Simulation summary

formula & space group & system & theory & remark & result \\
\hline
wurtzite GaN with Cr on 4.17% of the cation sites & - & stress-free, one quasi-random Ga46Cr2N48 cell & r2SCAN+rVV10 & not checked against measurements; the gap is narrow, which makes responses unsure & longitudinal bulk acoustic wave velocity along the c axis, open circuit 8.05 km s⁻¹ \\
HfO$_2$ (amorphous, surface OH: 6.7 nm⁻²) & - & band of the O-H stretch of weakly hydrogen-bonded OH bonded to two Hf (the higher in wavenumber of 2 such; one mode per cell) at the reacting site before the step O-HfCl3* + H2O → O-HfCl2(OH)* + HCl (earlier: HfCl4 binds at O-H and loses Cl as HCl), cell area 1.2 nm² & r2SCAN+rVV10 & one small patch, and a learned potential made the glass & average interatomic distance in the bonds that stretch 0.965 angstrom; Cartesian force constant of the bonded pair projected onto the bond axis 47.4 eV/Å²; hydrogen-bonded H···O separation 2.46 angstrom \\
the reaction Ru(C2H5)Cp(CO)2* + O* → Ru(C2H5)(CO)2* + cyclo[CH(O)CHCHCHCH]* on Ru(0001) precovered with 7.5 O per nm² & - & 1.59 nm² cell & harmonic transition-state theory on optB88-vdW//rev-vdW-DF2 & the same calculation in rev-vdW-DF2 missed its lab check on clean surfaces' barriers; an adsorbed state may be short-lived; the barrier may be far too high, as the path may not begin at the reactant's lowest pose; the barrier may be too low, as DFT didn't follow the whole path; DFT didn't follow the whole path; may be too fast, as any rise to the separated fragments isn't counted & log10 of the forward rate constant in s⁻¹ at 200 °C, per site at unit coverages -15.9; log10 of the forward rate constant in s⁻¹ at 300 °C, per site at unit coverages -10.6; log10 of the forward rate constant in s⁻¹ at 400 °C, per site at unit coverages -6.9 \\
gaseous BH2Me & - & name: methylborane & binary-encounter-Bethe (BEB) theory on G0W0 levels//ωB97X-D3(BJ) & not checked against measurements & total ionisation cross section σ$_{ion}$ for 15 eV electrons 0.524 Å²; total ionisation cross section σ$_{ion}$ for 20 eV electrons 2.01 Å²; total ionisation cross section σ$_{ion}$ for 30 eV electrons 4.13 Å²; total ionisation cross section σ$_{ion}$ for 50 eV electrons 5.71 Å²; total ionisation cross section σ$_{ion}$ for 70 eV electrons 5.97 Å²; total ionisation cross section σ$_{ion}$ for 100 eV electrons 5.73 Å² \\
perovskite SrZrO$_3$ supercell of 8 formula units with 2 Zr replaced by Ga and 1 O removed & - & lowest-energy supercell configuration found, free of stress, orthorhombic Amm2, pseudocubic cell edges a ≤ b ≤ c & DFT (LDA) & not checked against measurements; the cell is polar, so this may be a frozen ferroelectric's response; its symmetry isn't settled; includes local shifts around the defects & ionic polarization P$_{ion}$ (nominal charges) 1.1 μC cm⁻² \\
hydroxylated α-cristobalite SiO$_2$(101) (4.9 OH/nm², single silanols) & - & etch step (*O)3Si(NH2) + HF(g) + H2O(g) → (*O)2SiF(NH2) + *OH + H2O(g) (HF breaking the Si-O back bond, with H2O as the proton's relay), 1.63 nm² surface cell & RPBE//r2SCAN+rVV10 & r2SCAN+rVV10 missed its lab check on barriers; a proton is already shared or passed in the adsorbed state; other bonds change too & ΔE‡ relative to the adsorbed reactants 1.66 eV \\
amorphous Ga-Zn oxide (Ga:Zn = 2:1) & - & Ga atom (bonded to 4 O and 1 H; to 4 O without the defect; 1.81 Å from the defect) at an O vacancy holding one H (charge +1; as H on metal; the missing O was bonded to 3 Ga; nearest metals Ga at 1.8 Å, Ga at 1.9 Å, Ga at 2.8 Å, Ga at 3.5 Å and Ga at 3.7 Å) & HSE06 on r2SCAN geometries & such values missed their lab check; a learned potential made the glass; includes a lasting rearrangement of the glass & gallium-71 quadrupolar coupling C_Q -29.7 MHz \\
the reaction MoI2* + H* → MoI* + HI* on Si-terminated Mo5Si3(110) & - & - & harmonic transition-state theory on optB88-vdW//rev-vdW-DF2 & the same calculation in rev-vdW-DF2 missed its lab check on barriers; the path's real top is probably higher; only an estimate, as no saddle converged & log10 of the forward rate constant in s⁻¹ at 200 °C, per site at unit coverages -15.0; log10 of the forward rate constant in s⁻¹ at 300 °C, per site at unit coverages -10.0; log10 of the forward rate constant in s⁻¹ at 400 °C, per site at unit coverages -6.4; log10 k$_b$ (s⁻¹ per site, unit coverages) at 300 °C 12.1 \\
clean (0001) surface of β-Si$_3$N$_4$ & - & Ta atom (bonded to 5 Cl, and to N of the surface) of intact adsorbed TaCl5, surface concentration Γ = 0.67 nm⁻² & r2SCAN ΔSCF on r2SCAN+rVV10 geometries & its lab check passed, but had no case like this; the surface is metastable, as it has a lower form; partly dissociated, with a bond stretched by over 18%; its calibration, in a metal, may not carry over; less sure, as electrons probably drifted into a level that the hole pulls down; less sure for a transition metal in a compound & E$_B$(Ta 4f7/2) (adsorbate-free surface E$_{vac}$ = 0, calibrated to one experimental line) 32.26 eV \\
I adsorbed on free-standing single-layer 2H-MoTe$_2$ & - & - & dielectric-dependent range-separated hybrid r2SCAN & such values missed their lab check & (+1/0) CTL above the VBM 0.33 eV; (+1/0) CTL below the CBM 1.58 eV; absolute (+1/0) transition level (vacuum level = 0) -5.07 eV; (0/-1) CTL above the VBM 0.98 eV; (0/-1) CTL below the CBM 0.92 eV; absolute (0/-1) transition level (vacuum level = 0) -4.42 eV \\
amorphous In-Ga oxide (In:Ga = 1:5) & - & hydroxyl's O at interstitial H (charge +1) & r2SCAN ΔSCF & a learned potential made the glass; without the cell's charged background, about 0.2 eV higher per unit of positive charge; some sites include a lasting rearrangement of the glass & O 1s ⟨ΔE$_b$⟩ over 32 sites (zero at the mean O binding energy of the film without defects) 1.30 eV; O 1s core-level binding energy shift relative to the O average in the defect-free film (minimum over 32 sites) 0.20 eV; XPS binding-energy shift of O 1s from the oxygen average in the defect-free film (highest value among 32 sites) 1.98 eV; average O 1s binding energy shift of the 14 O atoms coordinated by 2 Ga, with respect to the O average in the defect-free film 1.44 eV; O 1s core-level binding energy shift relative to the O average in the defect-free film, averaged over the 5 sites bonded to 2 In and 1 Ga 1.35 eV; O 1s core-level binding energy shift relative to the O average in the defect-free film, averaged over the 9 sites bonded to 1 In and 1 Ga 1.01 eV \\
wurtzite AlN & P63mc & O on N's site next to Y on Al's site, charge 0, spin 1/2, about C1 symmetry, nucleus: Al with 4 N at 1.87 to 1.90 Å, 3.09 Å from the atom with the most spin & PBEsol on HSE06 geometries & this charge is never the stable one; the isotropic part lacks core polarization & ²⁷Al Fermi contact coupling A$_{iso}$ 37.9 MHz; ²⁷Al anisotropic hyperfine constant b (A∥ = a + 2b) 1.15 MHz \\
4H-SiC & P63mc & C on Si's site next to interstitial C, 4H polytype, charge +1, spin 1/2, on the quasi-cubic site of Si, about Cs symmetry, nucleus: Si with 4 C at 1.86 to 1.89 Å, 2.6 Å from the atom with the most spin, mean of 2 alike & DD-PBE0 on HSE06 geometries & - & atomic spin population (Voronoi partitioning) 0.028 electrons \\
amorphous Ga2O3 & - & Ga atom (neighbours O at 1.86, 1.88, 1.89 and 1.92 Å; nearest metal Ga at 2.99 Å; 3.99 Å from the defect) at an O vacancy with one H 3.0 Å away (charge 0; as H on metal; the missing O was bonded to 3 Ga; the metals nearest to the vacant site are Ga at 1.2 Å, Ga at 1.8 Å, Ga at 2.5 Å, Ga at 3.1 Å and Ga at 3.2 Å) & LAK on r2SCAN geometries & a learned potential made the glass; this form is never the stable one in HSE06 & s-orbital spin population in the atom's PAW sphere 0.002 electrons; atomic p spin population (PAW sphere) 0.002 electrons; d spin density integrated over the atom's PAW sphere 0.001 electrons \\
CH$_2$OH on Cp-precovered Mo(321) (2.4 Cp/nm²) & - & surface cell area 1.67 nm² & rev-vdW-DF2 & the layer has a lower arrangement that the search missed & shortest C–Mo bond length between adsorbate and surface 2.31 angstrom; shortest O–Mo bond length between adsorbate and surface 2.28 angstrom; d$_{max}$(C-H) within the adsorbate 1.11 angstrom; length of the C–O bond in the adsorbed state 1.45 angstrom; length of the O–H bond in the adsorbed state 1.01 angstrom \\
gaseous c-C4H3F5 & - & name: 1,1,2,2,3-pentafluorocyclobutane & G0W0@ωB97X-D3(BJ)//ωB97X-D3(BJ) & - & BE of occupied level 13 (levels counted from the highest, degeneracies grouped) 19.5 eV \\
2H-MoS$_2$ & - & fluorine at the sulfur position adjacent to oxygen at the sulfur position (F$_{S}$–O$_{S}$), 2H polytype, at the measured lattice, charge +1, C3v symmetry, atom: the defect's F, with 3 Mo and 1 O as neighbours & DFT-r2SCAN & - & Einstein frequency along the stiffest axis (all other atoms fixed) 428 1/cm; Einstein wavenumber along the intermediate principal axis (all other atoms fixed) 277 1/cm; lowest vibrational wavenumber from the single-atom partial Hessian (all other atoms frozen) 275 1/cm \\
reaction SiH3CH3* → SiH2CH3* + H* on Si-terminated PtSi(011) (axes b < a < c) precovered with 4.4 PF3 per nm² & - & surface cell area 1.58 nm² & r2SCAN+rVV10//rev-vdW-DF2 & the same calculation in rev-vdW-DF2 missed its lab check on clean surfaces' barriers; the layer has a lower arrangement that the search missed; counts from the reactant's rearranged layer; the search may have missed a lower arrangement of the layer; any barrier to entering the layer is left out & apparent activation energy relative to the gas-phase reactant 0.13 eV \\
the aqueous oxidation of the Si-H bond of SiH(SiH3)(OH)-H (a cluster model of silicon) by H2O2 & - & 3 further explicit waters, etchant at 1 mol/L, multistep oxidation & ωB97M-V/SMD//B3LYP-D4 & this method missed its lab check & overall free-energy barrier ΔG‡ (25 °C, largest climb from the reactants or any earlier minimum) 123.7 kJ/mol; log10 of the Eyring rate constant per bond (s⁻¹) at 25 °C and 1 M etchant -8.9; log_10 of the per-bond second-order Eyring rate constant (M⁻¹ s⁻¹) at 25 °C in the dilute limit -8.9 \\
HfZrO$_4$ & Pc & lanthanum at the hafnium position (La$_{Hf}$), total magnetization (μB): 2 for q = +1, 1 for q = 0 & DD-r2SCAN + one-dimensional multiphonon theory with HSE06 coupling & the same atoms are lower as another defect; the host also self-traps holes; from an extrapolated curve; near or past the s-wave limit, so it only shows fast capture; such values missed their lab check badly, and real capture can be far faster & direct multiphonon-emission cross section for valence-band hole capture at 300 K, q = 0 3.8e-14 cm² \\
an O vacancy near the interface of Hf0.5Zr0.5O2/SiO2 on Si(001) & - & 0.9 Å into the amorphous SiO2 from interface 2, the first interface of SiO2 with Hf0.5Zr0.5O2, at a site bonded to 1 Si + 1 Zr & DFT-HSE06 & one site in one model & integrated spin density in charge state +1 1 Bohr magnetons; shortest Si-Zr distance across the vacancy in charge state +1 4.13 angstrom; largest Hirshfeld-projected spin on any one atom, an Si atom, charge state +1 0.59 Bohr magnetons \\
a-InGaZnO (In:Ga:Zn = 1:4:1) & - & O atom (bonded to 3 Ga at 1.81 to 1.91 Å), no defects, quench #8 & HSE06 on r2SCAN geometries & such values missed their lab check; a learned potential made the glass & ¹⁷O quadrupolar coupling constant C_Q 5.36 MHz \\
zircon-type HfSiO$_4$ & - & boron at the silicon position adjacent to fluorine at the oxygen position (B$_{Si}$–F$_{O}$), charge state 0 & DFT-r2SCAN & - & Bader atomic charge at a single O site (distance to defect centre: 1.6 Å) -1.48 e; O Bader charge (mean of 2 atoms, 1.9 Å from defect centre) -1.47 e; Bader atomic charge at a single Hf site (distance to defect centre: 2.5 Å) 2.77 e; O Bader charge (mean of 2 atoms, 3.0 Å from defect centre) -1.48 e; Bader atomic charge at a single Hf site (distance to defect centre: 3.1 Å) 2.74 e; O Bader charge (mean of 2 atoms, 3.2 Å from defect centre) -1.48 e \\
amorphous Ga-Zn-O with Ga:Zn = 1:5 & - & O atom (bonded to 4 Zn at 1.91 to 2.49 Å), no defects, quench #7 & HSE06 on r2SCAN geometries & such values missed their lab check; a learned potential made the glass & ¹⁷O quadrupolar coupling constant C_Q -4.48 MHz \\